DFT results

crystal, space group, case, theory, remark, energy of substitution [eV]
cubic Nb3Rh, Pm-3n, "Pb_Rh, on 1 of 8 sublattice sites", OFR2, doubtful: it includes the strain energy of another functional's geometry, 1.86
AgAl4, I4/mmm, "Cd substituting for Ag, 1 in 5", GGA-PBEsol, -, 0.61
tetragonal MgCu2SiTe4, I-42m, "Ge_Si, on 1 of 4 sublattice sites", MACE-MPA-0 (machine-learned potential), -, -0.02
monoclinic CsAgTeS3, P21/c, "Se_S (site 3 of 3), on 1 of 12 sublattice sites", HSE06, doubtful: it includes the strain energy of another functional's geometry, -0.03
Sr5Bi2O2, P4/mmm, "Na substituting for Sr (14-fold site), 1 in 20", r²SCAN, -, 2.19
tetragonal CdIn2O4 (cadmium indate), I41/amd, "W_Cd, on 1 of 4 sublattice sites", HSE06, doubtful: it includes the strain energy of another functional's geometry, 3.34
ScGeTaO6, P42nm, "Ti substituting for Sc, 1 in 4", r²SCAN, -, 1.53
rhombohedral Al8C3N4, R-3m, "Be_Al (next to 3 C), on 1 of 24 sublattice sites", OFR2, doubtful: it includes the strain energy of another functional's geometry, 0.90
trigonal ordered K1.5Na0.5MoO4, P-3m1, "S_O (3-fold site), on 1 of 24 sublattice sites", GGA-PBEsol, -, 2.22
orthorhombic Al4CO4 (aluminum tetraoxycarbide), Cmc21, "Ge_C, on 1 of 6 sublattice sites", r2SCAN+rVV10, -, 2.96
hexagonal ScTe (scandium monotelluride), P63/mmc, "Br_Te (site 2 of 2), on 1 of 16 sublattice sites", PET-MAD-S 1.6 (machine-learned potential), -, 0.53
cubic Cu3AlTe4, P-43m, "Co_Al, on 1 of 4 sublattice sites", r2SCAN-L, doubtful: it includes the strain energy of another functional's geometry, 1.04
monoclinic Nb3B4, C2/m, "Ti_Nb (7-fold site), on 1 of 15 sublattice sites", GGA-PBEsol, -, -0.55
orthorhombic Hf4TiC2N3, Immm, "S_C, on 1 of 6 sublattice sites", MACE-MPA-0 (machine-learned potential), -, 0.57
monoclinic ordered Hg0.6Zn0.4Te, Cm, "Cu_Zn, on 1 of 6 sublattice sites", LDA, doubtful: it includes the strain energy of another functional's geometry, 0.87
tetragonal Ti2IrPdCu2Al2, P-4m2, "Fe_Pd, on 1 of 4 sublattice sites", r²SCAN, -, 1.39
CsBeBr3, C2/m, "Te substituting for Br (5-fold site), 1 in 24", PET-OMat-S (machine-learned potential), -, 2.76
Zr2TiSnS8, P2/m, "As substituting for S (site 2 of 4), 1 in 16", r2SCAN+D3(BJ)-ATM+SOC, doubtful: it includes the strain energy of another functional's geometry, 2.95
trigonal IrAl6Si2, P31m, "Ag_Ir, on 1 of 6 sublattice sites", WC, doubtful: it includes the strain energy of another functional's geometry, 2.83
tetragonal ordered RhGa0.25Al0.75, P4/mmm, "Ru_Rh, on 1 of 16 sublattice sites", r2SCAN+SOC, doubtful: it includes the strain energy of another functional's geometry, 0.28
monoclinic LiNO3 (lithium nitrate), C2/c, "Cl_O, on 1 of 18 sublattice sites", r²SCAN, -, 2.46
delta-chromium, -, "Hf_Cr (14-fold site), on 1 of 32 sublattice sites", GGA-PBEsol, -, 1.36
tetragonal TaP (tantalum phosphide), I41md, "B_P, on 1 of 18 sublattice sites", r2SCAN+SOC, doubtful: it includes the strain energy of another functional's geometry, 2.29
tetragonal Mg4AuCu, I422, "Ag_Cu, on 1 of 4 sublattice sites", GGA-PBEsol, -, -0.19
trigonal InAl5Sb6, P3m1, "Sn_In, on 1 of 4 sublattice sites", GGA-PBEsol, -, 0.84
orthorhombic Ti5Ge2Bi, Fmmm, "Zn_Ge, on 1 of 8 sublattice sites", MACE-MPA-0 (machine-learned potential), -, 1.38
trigonal ordered Ga0.5Al1.5NAs, P3m1, "Ge_As (next to 4 Al), on 1 of 8 sublattice sites", r²SCAN, -, 1.47
L12 CrPt3, -, "Ir_Pt, on 1 of 24 sublattice sites", SevenNet-l3i5 (machine-learned potential), -, 0.26
Na3Ca2TaO6, Fddd, "Cl substituting for O (site 1 of 2), 1 in 12", r2SCAN+rVV10, -, 4.07
Ti5Mo3C2N2, C2, "P substituting for C (next to 3 Mo and 3 Ti), 1 in 6", BEEF-vdW, -, 1.63
orthorhombic La2ScRh4Ge3, C222, "Ga_Ge (8-fold site), on 1 of 9 sublattice sites", r²SCAN, -, 0.27
trigonal IrAl2, P31m, "Zn_Al (13-fold site), on 1 of 36 sublattice sites", PET-OMat-S (machine-learned potential), -, 0.76